Computed values

With r2SCAN-D4//ωB97X-D3(BJ), we obtain for gaseous Cu(NMe2) (name: (dimethylamido)copper) (remark: not checked against measurements; a structure keeps a stray imaginary mode) an adiabatic ionization energy (AIE) of 6.74 eV.